PBE0-D3(BJ)//ωB97X-D3(BJ) predicts that the gas-phase dissociative electron attachment e⁻ + SeH(SH) → Se(SH)⁻ + H (remark: not checked against measurements) has a thermochemical threshold at 0 K of 0.88 eV.
ωB97M-V//ωB97X-D3(BJ) predicts that the gas-phase dissociative electron attachment e⁻ + Rh(hfac)(C2H4)2 → Rh(C2H4)2⁻ + hfac (hfac: hexafluoroacetylacetonato) (remark: not checked against measurements) has a thermochemical threshold at 0 K of 3.10 eV.
r²SCAN-D4//ωB97X-D3(BJ) predicts that the gas-phase dissociative ionization e⁻ + SnCpCl3 → SnCpCl2⁺ + Cl + 2 e⁻ (remark: not checked against measurements) has a thermochemical threshold at 0 K of 10.92 eV.
B2GP-PLYP-D3(BJ)//ωB97X-D3(BJ) gives the gas-phase dissociative ionization e⁻ + CoHCl2 → CoCl2 + H⁺ + 2 e⁻ (remark: not checked against measurements; spin-contaminated) a thermochemical threshold at 0 K of 14.41 eV.
PBE0-D3(BJ)//ωB97X-D3(BJ) predicts that the gas-phase dissociative electron attachment e⁻ + Ru(allyl)Br(CO) → Ru(allyl)(CO)⁻ + Br (remark: not checked against measurements; a ground state's spin is unsure) has a thermochemical threshold at 0 K of 2.53 eV.
PBE0-D3(BJ)//ωB97X-D3(BJ) gives dissociative electron capture by gaseous SiOFBr to give SiOBr⁻ and atomic fluorine (remark: not checked against measurements) a thermochemical threshold at 0 K of 2.72 eV.
CCSD(T)//ωB97X-D3(BJ) predicts that dissociative electron capture by gaseous SiHFClBr to give SiHClBr⁻ and atomic fluorine (remark: not checked against measurements) has a thermochemical threshold at 0 K of 4.15 eV.
r²SCAN-D4//ωB97X-D3(BJ) predicts that the gas-phase ion-pair formation e⁻ + GeMe3(NSi2H6) → GeMe2(NSi2H6)⁺ + CH3⁻ + e⁻ (remark: not checked against measurements) has a thermochemical threshold at 0 K of 9.45 eV.
B2GP-PLYP-D3(BJ)//ωB97X-D3(BJ) predicts that the gas-phase dissociative ionization e⁻ + InCpMe2 → InCpMe⁺ + CH3 + 2 e⁻ (remark: not checked against measurements) has a thermochemical threshold at 0 K of 8.28 eV.
r²SCAN-D4//ωB97X-D3(BJ) gives the gas-phase dissociative ionization e⁻ + RuMe2 → RuMe⁺ + CH3 + 2 e⁻ (remark: not checked against measurements; a ground state's spin is unsure) a thermochemical threshold at 0 K of 9.76 eV.
PBE0-D3(BJ)//ωB97X-D3(BJ) predicts that dissociative electron ionisation of an isolated AsF$_2$Br molecule giving neutral AsFBr, F⁺ and 2 outgoing electrons (remark: not checked against measurements) has a thermochemical threshold at 0 K of 21.98 eV.
B2GP-PLYP-D3(BJ)//ωB97X-D3(BJ) gives the gas-phase dissociative electron attachment e⁻ + VOF → VF⁻ + O (remark: not checked against measurements) a thermochemical threshold at 0 K of 5.73 eV.
r²SCAN-D4//ωB97X-D3(BJ) predicts that dissociative electron ionisation of an isolated HfBr$_2$ molecule giving neutral HfBr, Br⁺ and 2 outgoing electrons (remark: not checked against measurements; includes a large, rough spin-orbit shift) has a thermochemical threshold at 0 K of 16.59 eV.
ωB97M-V//ωB97X-D3(BJ) predicts that the gas-phase dissociative electron attachment e⁻ + SiMe(SH) → SiMe⁻ + SH (remark: not checked against measurements) has a thermochemical threshold at 0 K of 3.15 eV.
PBE0-D3(BJ)//ωB97X-D3(BJ) gives the gas-phase dissociative ionization e⁻ + n-C3F7OCF=CF2 → CF2CFOCF2CF2 + CF3⁺ + 2 e⁻ (parent molecule: perfluoro(propyl vinyl ether)) a thermochemical threshold at 0 K of 12.74 eV.
ωB97M-V//ωB97X-D3(BJ) gives the dissociation of an isolated Ir(O)H molecule into IrO and H⁻ upon capture of a free electron (remark: not checked against measurements; a ground state's spin is unsure) a thermochemical threshold at 0 K of 2.21 eV.
PBE0-D3(BJ)//ωB97X-D3(BJ) gives the gas-phase dissociative ionization e⁻ + CoCp(CO)(PH3) → CoCp(PH3) + CO⁺ + 2 e⁻ (remark: not checked against measurements; the double hybrid and the other functionals disagree) a thermochemical threshold at 0 K of 15.29 eV.
r²SCAN-D4//ωB97X-D3(BJ) predicts that the gas-phase dissociative ionization e⁻ + SnMe(OMe) → Sn(OMe)⁺ + CH3 + 2 e⁻ (remark: not checked against measurements) has a thermochemical threshold at 0 K of 8.77 eV.
PBE0-D3(BJ)//ωB97X-D3(BJ) predicts that the reaction TaO(NH$_2$)$_2$(g) + e⁻ → Ta(NH$_2$)$_2$⁺(g) + O⁻(g) + e⁻ (remark: not checked against measurements; a ground state's spin is unsure) has a thermochemical threshold at 0 K of 13.06 eV.
B2GP-PLYP-D3(BJ)//ωB97X-D3(BJ) gives the gas-phase ion-pair formation e⁻ + ZrCl2(OEt) → ZrCl2⁻ + OEt⁺ (rearranged) + e⁻ (remark: not checked against measurements) a thermochemical threshold at 0 K of 10.20 eV.
PBE0-D3(BJ)//ωB97X-D3(BJ) predicts that the dissociation of an isolated PtCl(CO)$_2$ molecule into Pt(CO)$_2$ and Cl⁻ upon capture of a free electron (remark: not checked against measurements) has a thermochemical threshold at 0 K of -1.36 eV.
ωB97M-V//ωB97X-D3(BJ) predicts that non-resonant production of the V⁺/F⁻ ion pair by electron impact on gaseous VF (remark: not checked against measurements) has a thermochemical threshold at 0 K of 8.84 eV.
PBE0-D3(BJ)//ωB97X-D3(BJ) gives dissociative electron ionisation of an isolated HC$_3$N molecule giving neutral CHCC, N⁺ and 2 outgoing electrons (parent molecule: cyanoacetylene) a thermochemical threshold at 0 K of 23.05 eV.
CCSD(T)//ωB97X-D3(BJ) gives the gas-phase dissociative electron attachment e⁻ + SiF3O → SiOF2 + F⁻ (remark: not checked against measurements) a thermochemical threshold at 0 K of 0.86 eV.
B2GP-PLYP-D3(BJ)//ωB97X-D3(BJ) gives gas-phase dissociative attachment (e + SiF(NH$_3$) → NH$_3$ + SiF⁻) (remark: not checked against measurements) a thermochemical threshold at 0 K of -0.02 eV.
ωB97M-V//ωB97X-D3(BJ) gives the gas-phase dissociative electron attachment e⁻ + Ge(hmds) → Ge + hmds⁻ (hmds: bis(trimethylsilyl)amido) (remark: not checked against measurements; an atom's spin-orbit lowering may be too small) a thermochemical threshold at 0 K of 1.13 eV.
r²SCAN-D4//ωB97X-D3(BJ) predicts that the gas-phase dissociative electron attachment e⁻ + Mo(OEt) → Mo⁻ + OEt (remark: not checked against measurements; a structure keeps a stray imaginary mode) has a thermochemical threshold at 0 K of 2.58 eV.
PBE0-D3(BJ)//ωB97X-D3(BJ) gives the gas-phase dissociative ionization e⁻ + MoO2Cl2(NMe3) → MoO2Cl2⁺ + NMe3 + 2 e⁻ (remark: not checked against measurements) a thermochemical threshold at 0 K of 12.33 eV.
r²SCAN-D4//ωB97X-D3(BJ) predicts that the gas-phase ion-pair formation e⁻ + Si(CH2tBu)(OMe)3 → Si(CH2tBu)(OMe)2⁺ + OCH3⁻ + e⁻ (remark: not checked against measurements) has a thermochemical threshold at 0 K of 9.25 eV.
PBE0-D3(BJ)//ωB97X-D3(BJ) predicts that the gas-phase dissociative electron attachment e⁻ + HfCl3(OPh) → HfCl3⁻ + OPh (remark: not checked against measurements) has a thermochemical threshold at 0 K of 3.28 eV.
ωB97M-V//ωB97X-D3(BJ) gives e + AlCl(NH2)2 → NH2 + AlCl(NH2)+ + 2e (dissociative ionization, gas phase) (remark: not checked against measurements) a thermochemical threshold at 0 K of 11.82 eV.
r²SCAN-D4//ωB97X-D3(BJ) predicts that the gas-phase dissociative ionization e⁻ + Ti(vinyl)4 → Ti(vinyl)3⁺ + C2H3 + 2 e⁻ (remark: not checked against measurements) has a thermochemical threshold at 0 K of 8.58 eV.